r2SCAN predicts that RbCrSe2O8 (P-3, no. 147) has a formation energy of -1.3 eV per atom.
TPSS gives CrN (P63mc) (remark: doubtful: it includes the strain energy of another functional's geometry) a formation energy of -0.5 eV per atom. In the lab, CrN (Fm-3m) shows a formation enthalpy of -123.1 kJ/mol, or -0.6379 eV/atom (298 K).